product complex of the gas-phase reaction Ta(N(CH3)2)5 + SiH3OH → Ta(N(CH3)2)4(OSiH3) + HN(CH3)2, singlet; second reactant: a molecular model of a lone silanol, in its smallest model; surface modeled: silica; ωB97M-V//ωB97X-D3(BJ) (remark: not checked against measurements); enthalpy relative to the separated reactants at 298 K -141.7 kJ/mol
the reactant complex of the gas-phase protolysis Sc(OH)2Br + H2O → Sc(OH)3 + HBr, singlet; ωB97M-V//ωB97X-D3(BJ) (remark: not checked against measurements); enthalpy relative to the separated reactants at 298 K -101.0 kJ/mol
reactant complex (RC) of the silylation ReCl5(g) + Si2H6(g) → Re(SiH3)Cl4(g) + SiH3Cl(g), spin multiplicity 3; PBE0-D3(BJ)//ωB97X-D3(BJ) (ωB97X-V for some structures) (remark: not checked against measurements; strong spin-orbit coupling is left out); enthalpy relative to the separated reactants at 298 K -15.0 kJ/mol
reactant complex of the gas-phase ligand exchange B(CH3)3 + Si(CH3)3(N(CH3)2) → B(CH3)2(N(CH3)2) + Si(CH3)4, multiplicity: singlet; PW6B95-D3(BJ)//ωB97X-D3(BJ) (remark: not checked against measurements); enthalpy relative to the separated reactants at 298 K -39.6 kJ/mol
entrance-channel complex of the gas-phase Al(CH3)(OH)Cl + H2O → Al(OH)2Cl + CH4 protolysis, multiplicity: singlet; r²SCAN-D4//ωB97X-D3(BJ) (remark: not checked against measurements); enthalpy relative to the separated reactants at 298 K -90.5 kJ/mol
reactant complex of the gas-phase protolysis Co(tmeda)Cl2 + HN(CH3)2 → Co(N(CH3)2)(tmeda)Cl + HCl, quartet; tmeda: tetramethylethylenediamine; r²SCAN-D4//ωB97X-D3(BJ) (remark: not checked against measurements); enthalpy relative to the separated reactants at 298 K -56.3 kJ/mol
entrance-channel complex of the gas-phase W(OH)3Br2 + H2O → W(OH)4Br + HBr protolysis, multiplicity: doublet; PBE0-D3(BJ)//ωB97X-D3(BJ) (remark: not checked against measurements; strong spin-orbit coupling is left out); enthalpy relative to the separated reactants at 298 K -59.9 kJ/mol
association complex formed by RhCl3 and GeH4 in the gas phase before they exchange ligands to yield RhHCl2 and GeH3Cl, multiplicity: singlet; PBE0-D3(BJ)//ωB97X-D3(BJ) (remark: not checked against measurements; a ground state's spin is unsure); enthalpy relative to the separated reactants at 298 K -62.8 kJ/mol
reactant complex of the gas-phase reaction Mo(MeCp)(CO)(NO) + Si(CH3)(OSiH3)3 → Mo(Si(OSiH3)3)(MeCp)(CH3)(CO)(NO), singlet; second reactant: a molecular model of a methyl; surface modeled: a low-k organosilicate; r²SCAN-D4//ωB97X-D3(BJ) (remark: not checked against measurements); enthalpy relative to the separated reactants at 298 K -169.9 kJ/mol